| Crystal | Case | Method | Remark | ΔE$_{seg}$ from a substitutional site in bulk TiSi$_2$ (negative = attractive) [eV] |
|---|---|---|---|---|
| manganese substituted for titanium at the (131) twin boundary in C54-structured TiSi$_2$ | substituting on the most open Ti site, one solute atom per 0.73 nm², with a the shortest axis and c the longest | r²SCAN | not checked against measurements | -0.17 |
| Ni-for-Si substitution at the coherent TiSi$_2$(C54)(001)/O-terminated SiO$_2$(α-quartz)(0001) interface | substituting on the most compressed Si site, one solute atom per 0.59 nm², matched at 1:1 surface cells, rotated by 0.1°, SiO2 strained by -2.9% and -3.4%, with a the shortest axis and c the longest | r²SCAN | not checked against measurements; an idealized interface, with no sites tried inside the SiO2 | -1.35 |